A neutral As vacancy (VAs) (site 2 of 6) in orthorhombic ordered In0.125Al0.875As (space group Pmm2, No. 25) (32-atom supercell) was studied in HSE, where its computed energy gap between occupied and unoccupied states equals 0.000 eV and its largest local spin magnetic moment μ_spin equals 0.054 μB. Within GGA-PBEsol, a (0 1 0)-oriented surface of orthorhombic Sc4CP2 (space group Pbam, No. 55) (thickness t = 15.5 Å) is found to have a near-Fermi-level density of states (DOS, window half-width ≈ 0.2 eV) of 0.840 states/eV per atom. orthorhombic PbGeO4 (space group Pnc2, No. 30) was studied in SCAN (remark: doubtful), where its orientationally averaged effective hole mass (harmonic average) equals 2.284 m₀. Within r²SCAN, a Cu-for-Co substitution (CuCo) (site 2 of 3) in tetragonal Y2FeCo3Si4 (space group P-4m2, No. 115) (1 in every 12 substituted) is found to have a near-Fermi-level density of states (DOS, window half-width ≈ 0.4 eV) of 0.540 states/eV per atom. Within DFT-LDA, a (0 0 1)-oriented surface of CoSb2-type IrN2 (thickness t = 4.6 Å) is found to have an electron work function of 4.4 eV. A Sc-for-Mo substitution (ScMo) in orthorhombic TaWMo2Se8 (space group Imm2, No. 44) (1 in every 4 substituted) was studied in rMS-RPBEl (remark: doubtful: the cells may differ in a second way, such as a distortion that only some of them made, so their differences needn't come from the stated change), where its near-Fermi-level density of states (DOS, window half-width ≈ 0.4 eV) equals 0.499 states/eV per atom. A Cu-for-Ti substitution (CuTi) in ramsdellite TiO2 (space group Pnma, No. 62) (1 in every 8 substituted) was studied in HSE, where its energy of substitution equals 10.7 eV. monoclinic BaAgSbSe3 (space group P21/m, No. 11) was studied in BLYP (remark: doubtful: it includes the strain energy of another functional's geometry), where its formation energy equals -0.7 eV per atom.